Within MS0, a (1 0 0)-oriented tetragonal YbNi2B2C surface (No. 139) (6.9 Å film) is found to have a WF of 3.89 eV.
Within r²SCAN+SOC, the point defect B(C) in hexagonal Hf2ZnC (No. 194) (1 in 8) is found to have an electronic density of states near the Fermi level (within about 0.4 eV) of 0.544 states/eV per atom.
a (1 0 1)-oriented tetragonal Ca5Pd4Ag surface (No. 123) (10.3 Å film) was studied in HISS (remark: doubtful: it includes the strain energy of another functional's geometry), where its specific surface energy equals 1.09 J/m2.
Within DFT-PBEsol, cubic La2AuGe (No. 225) (remark: without LO-TO splitting) is found to have a highest-frequency Γ mode without LO–TO splitting of 125 cm-1.
RbHgTlCl6 (P312) was studied in DFT-r2SCAN (remark: doubtful: it includes the strain energy of another functional's geometry), where its ΔH_f equals -1.14 eV per atom.
Within DFT-PBEsol, La2CoSi (R3m) is found to have a ΔH_f of -0.48 eV per atom.
Within DFT-PBEsol, the (010) surface of ScNiGa2 (Cmcm) (18.9 Å film) is found to have a WF of 3.47 eV.
The (100) surface of CuTa2O6 (P-1) (7.3 Å film) was studied in DFT-r2SCAN (remark: not the ground state), where its E_vac − E_VBM equals 6.27 eV.
Within DFT-PBEsol, the point defect Al(Si) in orthorhombic MgPtSi (No. 62) (1 in 16) is found to have a substitution energy E_sub of -0.20 eV.
orthorhombic FeNi3B2 (No. 42) was studied in DFT (LDA), where its net magnetic moment μ equals 0.29 μB/atom.
Within OFR2, a neutral Ru vacancy in LiSr2RuO6 (Fm-3m) (40-atom cell) is found to have an electronic density of states near the Fermi level (within about 0.4 eV) of 0.645 states/eV per atom.
The point defect Zn(Fe) in cubic Sr2FeNbO6 (No. 225) (1 in 4) was studied in r²SCAN+rVV10 (remark: not the ground state), where its substitution energy E_sub equals 1.34 eV.
Within DFT-HSE06, Ir substituting for Cr in C11b Cr2Al (I4/mmm) (1 in 18) is found to have a substitution energy E_sub of -2.35 eV.
A 2D sheet of monoclinic WSnS4 (No. 12) (1 layer) was studied in SCAN+rVV10, where its electronic density of states near the Fermi level (within about 0.2 eV) equals 0.278 states/eV per atom.
Within MS-PBEl, a (10-10)-oriented hexagonal Mg3Y3PtPd2 surface (No. 189) (6.3 Å film) (remark: doubtful: it includes the strain energy of another functional's geometry) is found to have a specific surface energy of 1.18 J/m2.
Within DFT-PBEsol, orthorhombic Pt6AuCu5 (No. 71) is found to have a B_0 of 226 GPa.
a (11-20)-oriented rhombohedral InAl3As3Sb surface (No. 160) (6.3 Å film) was studied in SCAN+rVV10, where its CBM depth below vacuum equals 4.87 eV.
tetragonal YIrSi3 (No. 107) was studied in r²SCAN+SOC, where its electronic density of states near the Fermi level (within about 0.2 eV) equals 0.252 states/eV per atom.
Within DFT-r2SCAN, the point defect Ag(Mg) in tetragonal MgY4Ga3 (No. 123) (1 in 4) is found to have an electronic density of states near the Fermi level (within about 0.4 eV) of 0.521 states/eV per atom.
Within DFT (LDA), a (10-10)-oriented trigonal Zr2N surface (No. 164) (8.5 Å film) is found to have a WF of 2.53 eV.
The point defect F(i)⁰ in rhombohedral AcGaF6 (No. 166) (24-atom cell) was studied in DFT-PBEsol, where its M_tot per cell equals 1 Bohr magnetons and its highest spin moment of any atom equals 0.370 Bohr magnetons.
Within r²SCAN+D3(BJ), trigonal SrPtPoO6 (No. 149) is found to have an electron effective mass m* of 1.02 m_0.
Be3SeS2 (C2/m) was studied in DFT (LDA), where its hole conductivity effective mass (directional harmonic mean) equals 0.722 m_0 and its energy of mixing ΔE_mix (reference states: BeSe and BeS, both in space group P-3m1) equals 2.171 meV/atom.
Within MS-PBEl, cubic MgPtAgGa (No. 216) is found to have a calculated band gap of 0.00 eV.
Within r²SCAN+SOC, tetragonal Y5PtAu4 (No. 123) (remark: doubtful: it includes the strain energy of another functional's geometry) is found to have a ΔH_f of -1.02 eV per atom.
a (1 0 0)-oriented monoclinic CaZnP surface (No. 12) (9.6 Å film) was studied in N12, where its specific surface energy equals 1.00 J/m2.
The (100) surface of CaLa2ThN4 (I4/mmm) (7.7 Å film) was studied in DFT-r2SCAN, where its CBM depth below vacuum equals 1.38 eV.
A thin film exposing the (10-10) face of ScCoGe (about 11 Å thick (on the ordered crystal's own axes), with Y for the outermost Sc) was studied in DFT-HSE06, where its calculated band gap equals 0.00 eV.
Within DFT-PBEsol, TbMn2Si2 (I4/mmm) (remark: not the ground state) is found to have a cell parameter a of 3.844 angstrom and a unit cell dimension c of 10.17 angstrom. Experimentally, it has a = 3.93, c = 10.468 Å (ThCr2Si2 type, powder, X-ray diffraction).
Within DFT-HSE06, monoclinic RhCoRu2Ni2 (No. 8) (remark: doubtful: it includes the strain energy of another functional's geometry) is found to have an energy of mixing ΔE_mix (reference states: RhCo3Ni2 and RhRu3Ni2, both in space group Amm2) of -73.47 meV/atom.
The point defect V(Se)⁰ (site 2 of 5) in trigonal Ta2Mo2Se5Te3 (No. 156) (36-atom cell, from the pure elements) was studied in DFT-PBEsol (remark: doubtful: it includes the strain energy of another functional's geometry), where its ΔE_f equals 3.36 eV.
Within DFT-r2SCAN, Fe substituting for Cu in L12 PdCu3 (Pm-3m) (1 in 24) is found to have a cell parameter a of 3.676 angstrom, a doped-site bond distance d_avg, averaged over the 12 nearest neighbours of 2.604 angstrom and an atomic volume change ΔΩ/Ω_0 of 0.281 %.